Simulation summary

DFT-LDA gives RbAuCl4 (C2/c) (remark: doubtful) a harmonic mean of the directional hole effective masses of 3.052 m0.

BEEF-vdW predicts that YTaS4 (P2/m) has a harmonic mean of the directional hole effective masses of 0.371 m0.

optB88-vdW predicts that tetragonal Ba3 Hf2 O9 Zr1 (P4/mmm) (at a pressure of 3 GPa) (remark: doubtful) has a harmonic mean of the directional hole effective masses of 1.147 m0.

DFT (r2SCAN) predicts that monoclinic Ba1 O3 Sb1 (C2/m) (+1.5% strain applied along the [001] axis) (remark: doubtful) has a harmonic mean of the directional hole effective masses of 0.617 m0.

hybrid DFT (HSE06) gives monoclinic Ca1 I4 In2 (C2/m) (remark: doubtful) a harmonic mean of the directional hole effective masses of 2.069 m0.

MS-B86bl gives orthorhombic Hg1 Mg1 Te3 Zn1 (Imm2) a harmonic mean of the directional hole effective masses of 0.208 m0.

DFT (r2SCAN) gives rhombohedral Al1 B2 Ga2 N5 (R3m) a harmonic mean of the directional hole effective masses of 0.697 m0 and a median optical excitation energy of 9.649 eV.

DFT (r2SCAN) predicts that Y2GaAlN4 (C2/m) (+1% uniaxial strain along [010], other dimensions held) has a harmonic mean of the directional hole effective masses of 0.553 m0, an E_strain of 1.186 meV per atom and an axial stress under uniaxial loading (tensile positive) of 3.263 GPa.

DFT (PBEsol) gives wurtzite magnesium telluride (+5.4% shear, axes [1-100] and [11-20]) a harmonic mean of the directional hole effective masses of 0.497 m0, an E_strain of 3.301 meV per atom and a τ of 0.587 GPa.

optB88-vdW predicts that Cd4SnSiO8 (P2/m) has a harmonic mean of the directional hole effective masses of 4.913 m0.

r²SCAN+D3(BJ)-ATM predicts that rhombohedral Al2 Ga2 N7 Sc3 (R3m) (uniaxial strain ∥ [11-20]: +2.4%, transverse dimensions constant) has a harmonic mean of the directional hole effective masses of 0.558 m0, an E_strain of 8.112 meV per atom and an axial stress under uniaxial loading (tensile positive) of 10.71 GPa.

DFT (r2SCAN) predicts that orthorhombic Hg1 Mg3 Se3 Te1 (Imm2) has a harmonic mean of the directional hole effective masses of 0.353 m0 and a ΔE relative to the R3m configuration of 3.365 meV per atom.

BEEF-vdW gives triclinic C10H4Cl5NO2S (P-1) (-2% strain applied along the [001] axis) (remark: doubtful) a harmonic mean of the directional hole effective masses of 4.738 m0.

r²SCAN+D3(BJ) gives hexaiodobenzene (C6I6) a harmonic mean of the directional hole effective masses of 1.589 m0.

DFT (r2SCAN) gives orthorhombic As1 Ca2 Sb1 Zn1 (Cmc21) a harmonic mean of the directional hole effective masses of 0.217 m0.

DFT (PBEsol) gives monoclinic Al1 Ga1 Nb2 O8 (Cm) (uniaxial strain ∥ [001]: +1%, transverse dimensions constant) (remark: doubtful) a harmonic mean of the directional hole effective masses of 2.667 m0.

DFT (r2SCAN) gives KBaP (F-43m) (-1.2% biaxial strain in the (110) plane) (remark: doubtful) a harmonic mean of the directional hole effective masses of 1.308 m0.

LAK gives orthorhombic O8 Si3 Sn1 (Immm) a harmonic mean of the directional hole effective masses of 1.395 m0.

DFT (PBEsol) gives tetragonal tungsten trioxide (P-421m) (+1.5% biaxial (110) strain at constant perpendicular cell length) (remark: doubtful) a harmonic mean of the directional hole effective masses of 1.712 m0.

DFT (r2SCAN) predicts that PbCd3SeTe3 (Pmm2) (+1% biaxial strain in the (001) plane) (remark: doubtful) has a harmonic mean of the directional hole effective masses of 0.830 m0.

DFT (r2SCAN) predicts that hexagonal O1 Pb1 Te1 Zn1 (P63mc) has a harmonic mean of the directional hole effective masses of 0.344 m0.

r²SCAN-L gives triclinic Al1 Ga1 K2 Se4 (P1) a harmonic mean of the directional hole effective masses of 1.553 m0.

DFT (PBEsol) gives rhombohedral Cu1 S2 Y1 (R-3m) a harmonic mean of the directional hole effective masses of 0.563 m0.

DFT (PBEsol) predicts that monoclinic La2 Nb1 O8 Ta1 (P2) (+2.25% shear, axes [100] and [010]) has a harmonic mean of the directional hole effective masses of 1.892 m0, an E_strain of 1.281 meV per atom and a τ of 1.347 GPa.